Calculations on the WS2(0001)/Zn2PN3(100) interface with r2SCAN+rVV10 with HSE06 band edges yield a valence band offset Ev(film) − Ev(substrate) of 0.20 eV and a conduction band offset Ec(film) − Ec(substrate) of -2.51 eV. With r2SCAN+rVV10, we obtain for P4/mbm Mo3B2(100) on Pm-3m ZrIr3(100) a work of separation of 5.78 J/m^2, a minimum interfacial distance of 2.13 Å and a contact potential difference of -0.60 eV.